Simulation summary

interstitial O near the interface of amorphous HfO2 on amorphous In3GaZn2O8, 0.9 Å into the amorphous HfO2 from interface 1, bonded to 2 Hf + 1 O at charge +1, bonded to 1 Hf + 1 In + 1 Zn at charge -2 | DFT (r2SCAN) (remark: one site in one model; a metastable level in HSE06; the same calculation in HSE06 missed its lab check) | transition level above valence band of amorphous In3GaZn2O8 (0/-1) 0.81 eV | transition level above valence band of amorphous In3GaZn2O8 (-1/-2) 0.45 eV
V_O–S complex near the a-Al$_{2}$O$_{3}$/a-In$_{3}$GaZn$_{2}$O$_{8}$ interface, 0.4 Å from interface 1 on the amorphous Al$_{2}$O$_{3}$ side | DFT (r2SCAN) (remark: one site in one model; one charge is only metastable; the same calculation in HSE06 missed its lab check) | transition level above valence band of amorphous In3GaZn2O8 (+3/+2) 0.00 eV